Calculated properties

crystal & system & functional & remark & result \\
\hline
an isolated pair of neutral Cl and Y atoms & lowest electronic state found, relative to the separate atoms & scalar-relativistic r2SCAN & not checked against measurements & pair potential V(r) at r = 0.5 Å 1249.2 eV; pair potential V(r) at r = 0.6 Å 715.6 eV; pair potential V(r) at r = 0.7 Å 447.0 eV; pair potential V(r) at r = 0.8 Å 292.2 eV; pair potential V(r) at r = 0.9 Å 192.6 eV; pair potential V(r) at r = 1 Å 126.1 eV \\
an isolated pair of neutral Br and In atoms & lowest electronic state found, relative to the separate atoms & scalar-relativistic r2SCAN & not checked against measurements & pair potential V(r) at r = 2.2 Å -3.383 eV \\
free pair of neutral gallium and yttrium atoms & zero of energy at infinitely separated atoms, lowest electronic state obtained & scalar-relativistic ωB97M-V & not checked against measurements & pair potential V(r) at r = 1.3 Å 41.02 eV; pair potential V(r) at r = 1.4 Å 27.51 eV; pair potential V(r) at r = 1.5 Å 18.54 eV; pair potential V(r) at r = 1.6 Å 12.54 eV; pair potential V(r) at r = 1.8 Å 5.702 eV; pair potential V(r) at r = 2 Å 2.313 eV \\
free pair of neutral helium and niobium atoms & zero of energy at infinitely separated atoms, lowest electronic state obtained & scalar-relativistic LDA & not checked against measurements & pair potential V(r) at r = 1.3 Å 4.225 eV; pair potential V(r) at r = 1.4 Å 2.335 eV; pair potential V(r) at r = 1.5 Å 1.181 eV; pair potential V(r) at r = 1.6 Å 0.506 eV; pair potential V(r) at r = 1.8 Å -0.048 eV; pair potential V(r) at r = 2 Å -0.134 eV \\
an isolated pair of neutral Ba and Tl atoms & lowest electronic state found, relative to the separate atoms & scalar-relativistic CCSD(T) & not checked against measurements; lacks spin-orbit coupling, which matters here & pair potential V(r) at r = 1.2 Å 164.6 eV; pair potential V(r) at r = 1.3 Å 111.3 eV; pair potential V(r) at r = 1.4 Å 76.69 eV; pair potential V(r) at r = 1.5 Å 53.60 eV; pair potential V(r) at r = 1.6 Å 37.87 eV; pair potential V(r) at r = 1.8 Å 19.31 eV \\
free pair of neutral xenon and tantalum atoms & zero of energy at infinitely separated atoms, lowest electronic state obtained & scalar-relativistic LDA & not checked against measurements & pair potential V(r) at r = 0.9 Å 480.3 eV; pair potential V(r) at r = 1 Å 309.3 eV; pair potential V(r) at r = 1.1 Å 203.0 eV \\
free pair of neutral potassium and thallium atoms & zero of energy at infinitely separated atoms, lowest electronic state obtained & scalar-relativistic ωB97M-V & not checked against measurements; lacks spin-orbit coupling, which matters here & pair potential V(r) at r = 1 Å 179.3 eV; pair potential V(r) at r = 1.1 Å 120.4 eV; pair potential V(r) at r = 1.2 Å 82.22 eV; pair potential V(r) at r = 1.3 Å 56.86 eV; pair potential V(r) at r = 1.4 Å 39.70 eV; pair potential V(r) at r = 1.5 Å 27.95 eV \\
free pair of neutral lithium and palladium atoms & zero of energy at infinitely separated atoms, lowest electronic state obtained & scalar-relativistic Hartree-Fock & not checked against measurements & pair potential V(r) at r = 0.35 Å 820.3 eV; pair potential V(r) at r = 0.4 Å 574.1 eV; pair potential V(r) at r = 0.45 Å 411.0 eV; pair potential V(r) at r = 0.5 Å 301.0 eV; pair potential V(r) at r = 0.6 Å 171.6 eV; pair potential V(r) at r = 0.7 Å 103.5 eV \\
free pair of neutral lanthanum and thallium atoms & zero of energy at infinitely separated atoms, lowest electronic state obtained & scalar-relativistic r2SCAN & not checked against measurements; r2SCAN's free La atom has a configuration that isn't the lowest in CCSD(T); lacks spin-orbit coupling, which matters here & pair potential V(r) at r = 1.2 Å 155.8 eV; pair potential V(r) at r = 1.3 Å 104.6 eV; pair potential V(r) at r = 1.4 Å 71.48 eV; pair potential V(r) at r = 1.5 Å 49.41 eV; pair potential V(r) at r = 1.6 Å 34.30 eV; pair potential V(r) at r = 1.8 Å 16.25 eV \\
free pair of neutral helium and sulfur atoms & zero of energy at infinitely separated atoms, lowest electronic state obtained & scalar-relativistic Hartree-Fock & not checked against measurements & pair potential V(r) at r = 0.6 Å 65.18 eV; pair potential V(r) at r = 0.7 Å 36.96 eV; pair potential V(r) at r = 0.8 Å 21.40 eV; pair potential V(r) at r = 0.9 Å 12.82 eV; pair potential V(r) at r = 1 Å 8.107 eV; pair potential V(r) at r = 1.1 Å 5.543 eV \\
free pair of neutral bromine and gold atoms & zero of energy at infinitely separated atoms, lowest electronic state obtained & scalar-relativistic CCSD(T) & not checked against measurements & pair potential V(r) at r = 1.3 Å 55.27 eV; pair potential V(r) at r = 1.4 Å 34.30 eV; pair potential V(r) at r = 1.5 Å 20.75 eV; pair potential V(r) at r = 1.6 Å 11.93 eV; pair potential V(r) at r = 1.8 Å 2.512 eV; pair potential V(r) at r = 2 Å -1.238 eV \\
free pair of neutral magnesium and iodine atoms & zero of energy at infinitely separated atoms, lowest electronic state obtained & scalar-relativistic Hartree-Fock & not checked against measurements & pair potential V(r) at r = 1.8 Å 4.971 eV; pair potential V(r) at r = 2 Å 0.949 eV; pair potential V(r) at r = 2.2 Å -0.980 eV; pair potential V(r) at r = 2.4 Å -1.770 eV \\